When the face-centered cubic Au(111)/tetragonal K₂PtCl₄(001) contact is calculated with r2SCAN+rVV10 with HSE06 band edges (remark: this method failed a lab check: a barrier's change between two metals on one substrate), the barrier height ΦBn is 2.57 eV and the barrier height ΦBp is 0.502 eV.

We ran r2SCAN+rVV10 with HSE06 band edges on single-layer GaTe in contact with NiSi₂(111) (remark: this method failed a lab check: a barrier's change between two contacts, against spectra) and found that its barrier height ΦBn is 0.936 eV and its barrier height ΦBp is 1.19 eV.

When an Y₃Si₅/GaAs(001) Schottky contact is calculated with r2SCAN with HSE06 band edges (remark: this method failed a lab check: a barrier's change between two contacts on one III–V crystal; this method failed a lab check: a barrier's change between two nitrides or other such compounds on Si or Ge), the barrier height ΦBn is 0.378 eV and the barrier height ΦBp is 0.847 eV.

We ran r2SCAN+rVV10 with HSE06 band edges on monolayer ZrS3 on Sc(0001) (remark: the sheet didn't stay whole; this method failed a lab check: a barrier's change between two contacts, against spectra) and found that its barrier height ΦBn is -0.0219 eV and its barrier height ΦBp is 2.05 eV.

When Ta(110)/Hf-terminated SrHfO₃(101) (orthorhombic perovskite type) is calculated with r2SCAN+rVV10 with HSE06 band edges, the barrier height ΦBn is 1.91 eV.

When Pm-3m TiRu(111) on Cm AlGa3N4(010) [wurtzite (11-20)] is calculated with r2SCAN+rVV10 with HSE06 band edges (remark: this method failed a lab check: a barrier's change between two metals on one substrate), the barrier height ΦBn is 1.40 eV and the barrier height ΦBp is 2.33 eV.

We ran r2SCAN+rVV10 with HSE06 band edges on Cu(111)/CaSnO₃(001) (orthorhombic perovskite type) and found that its barrier height ΦBn is 0.940 eV.

We ran r2SCAN with HSE06 band edges on HfSi2 on BeTe(110) (remark: this method failed a lab check: a barrier's change between two contacts on one III–V crystal; this method failed a lab check: a barrier's change between two nitrides or other such compounds on Si or Ge) and found that its barrier height ΦBn is 1.67 eV and its barrier height ΦBp is 0.734 eV.

We ran r2SCAN with HSE06 band edges on YAs on Si(110) (remark: this method failed a lab check: a barrier's change between two nitrides or other such compounds on Si or Ge) and found that its barrier height ΦBn is 0.449 eV and its barrier height ΦBp is 0.670 eV.

When the α-Co₂Si(100)/orthorhombic K₂S₃(010) contact, coincidence cell 2 is calculated with r2SCAN+rVV10 with HSE06 band edges (remark: this method failed a lab check: a barrier's change between two metals on one substrate), the barrier height ΦBn is 0.679 eV and the barrier height ΦBp is 1.69 eV.

When P63/mmc Ti2AlN(0001) on Fdd2 Ba3P4(010) is calculated with r2SCAN+rVV10 with HSE06 band edges (remark: this method failed a lab check: a barrier's change between two metals on one substrate), the barrier height ΦBn is 0.627 eV and the barrier height ΦBp is 0.443 eV.

When Fm-3m Au(111) on P-3m1 Ge2Sb2Te5(0001) is calculated with r2SCAN+rVV10 with HSE06 band edges (remark: this method failed a lab check: a barrier's change between two metals on one substrate), the barrier height ΦBn is 0.0530 eV and the barrier height ΦBp is 0.280 eV.

When P63/mmc Mg(10-11) on Pnna GeAsSe(001), fit 2 is calculated with r2SCAN+rVV10 with HSE06 band edges (remark: this method failed a lab check: a barrier's change between two metals on one substrate), the barrier height ΦBn is 1.06 eV and the barrier height ΦBp is 1.22 eV.

When the face-centered cubic Al(111)/triclinic Mg₂V₂O₇(001) contact, coincidence cell 2 is calculated with r2SCAN+rVV10 with HSE06 band edges (remark: this method failed a lab check: a barrier's change between two metals on one substrate), the barrier height ΦBn is 0.433 eV and the barrier height ΦBp is 3.79 eV.

We ran r2SCAN+rVV10 with HSE06 band edges on the cubic ScSe(100)/orthorhombic Zn₂SnO₄(001) [spinel (100)] contact (remark: this method failed a lab check: a barrier's change between two metals on one substrate) and found that its barrier height ΦBn is -0.197 eV and its barrier height ΦBp is 3.01 eV.

When the tetragonal Ni₃P(100)/cubic CsH(100) contact, coincidence cell 2 is calculated with r2SCAN+rVV10 with HSE06 band edges (remark: this method failed a lab check: a barrier's change between two metals on one substrate), the barrier height ΦBn is 0.410 eV and the barrier height ΦBp is 2.81 eV.

When a W₅Si₃/Ge(111) Schottky contact is calculated with r2SCAN with HSE06 band edges, the barrier height ΦBn is 0.587 eV and the barrier height ΦBp is 0.0658 eV.

We ran r2SCAN+rVV10 with HSE06 band edges on the orthorhombic Y₃Ge₄(001)/hexagonal SrIn₂P₂(0001) contact (remark: this method failed a lab check: a barrier's change between two metals on one substrate) and found that its barrier height ΦBn is 0.569 eV and its barrier height ΦBp is 0.433 eV.

We ran r2SCAN+rVV10 with HSE06 band edges on the tetragonal NbAs(101)/orthorhombic SiSe₂(010) contact (remark: this method failed a lab check: a barrier's change between two metals on one substrate) and found that its barrier height ΦBn is 1.09 eV and its barrier height ΦBp is 1.57 eV.

We ran r2SCAN+rVV10 with HSE06 band edges on the B2 ThTe(111)/hexagonal MoS₂(0001) contact (remark: this method failed a lab check: a barrier's change between two metals on one substrate) and found that its barrier height ΦBn is 0.433 eV and its barrier height ΦBp is 1.01 eV.

We ran r2SCAN+rVV10 with HSE06 band edges on the hexagonal TaSi₂(101̄0)/orthorhombic Ag₂SiO₃(010) contact (remark: this method failed a lab check: a barrier's change between two metals on one substrate) and found that its barrier height ΦBn is 0.642 eV and its barrier height ΦBp is 1.38 eV.

When a TiSi/Si(001) Schottky contact, with Ge segregation is calculated with r2SCAN with HSE06 band edges (remark: this method failed a lab check: a barrier's change on adding atoms), the barrier height ΦBn is 0.473 eV and the barrier height ΦBp is 0.646 eV.

We ran r2SCAN+rVV10 with HSE06 band edges on I41md TaP(103) on R-3m KSmS2(10-11) (remark: this method failed a lab check: a barrier's change between two metals on one substrate; 4f levels left out) and found that its barrier height ΦBn is 1.04 eV and its barrier height ΦBp is 2.06 eV.

When the cubic ZrRh₃(110)/tetragonal CuAlS₂(101) contact is calculated with r2SCAN+rVV10 with HSE06 band edges (remark: this method failed a lab check: a barrier's change between two metals on one substrate), the barrier height ΦBn is 1.84 eV and the barrier height ΦBp is 1.30 eV.

We ran r2SCAN+rVV10 with HSE06 band edges on P63/mmc Tb(0001) on P-1 HfZrO4(110) [baddeleyite (110)] (remark: this method failed a lab check: a barrier's change between two metals on one substrate; 4f levels left out) and found that its barrier height ΦBn is 0.663 eV and its barrier height ΦBp is 4.71 eV.

We ran r2SCAN+rVV10 with HSE06 band edges on the CrSi2-type NbGe₂(0001)/tetragonal Cu₂ZnSiTe₄(001) contact (remark: this method failed a lab check: a barrier's change between two metals on one substrate) and found that its barrier height ΦBn is 0.231 eV and its barrier height ΦBp is 0.647 eV.

When the cubic LuMg(110)/orthorhombic Ca₂Ga₂O₅(010) contact is calculated with r2SCAN+rVV10 with HSE06 band edges (remark: this method failed a lab check: a barrier's change between two metals on one substrate), the barrier height ΦBn is 0.274 eV and the barrier height ΦBp is 3.73 eV.

We ran r2SCAN+rVV10 with HSE06 band edges on single-layer InSe in contact with Ru(101̄1) (remark: the sheet didn't stay whole; this method failed a lab check: a barrier's change between two contacts, against spectra) and found that its barrier height ΦBn is 1.02 eV and its barrier height ΦBp is 1.39 eV.

When Pm-3m HoMg(110) on F-43m AlSb(110) is calculated with r2SCAN+rVV10 with HSE06 band edges (remark: this method failed a lab check: a barrier's change between two metals on one substrate; 4f levels left out), the barrier height ΦBn is 0.816 eV and the barrier height ΦBp is 0.739 eV.

We ran r2SCAN+rVV10 with HSE06 band edges on the tetragonal Ba₂Nb₅O₉(001)/monoclinic AlNbO₄(001) contact (remark: this method failed a lab check: a barrier's change between two metals on one substrate) and found that its barrier height ΦBn is 0.314 eV and its barrier height ΦBp is 4.80 eV.

When the hexagonal VB₂(101̄2)/B1 MgO(100) contact is calculated with r2SCAN+rVV10 with HSE06 band edges (remark: this method failed a lab check: a barrier's change between two metals on one substrate), the barrier height ΦBn is 2.93 eV and the barrier height ΦBp is 3.76 eV.

We ran r2SCAN+rVV10 with HSE06 band edges on P-6m2 WC(10-10) on I-42m Cu2ZnGeSe4(001) (remark: this method failed a lab check: a barrier's change between two metals on one substrate) and found that its barrier height ΦBn is 0.389 eV and its barrier height ΦBp is 0.406 eV.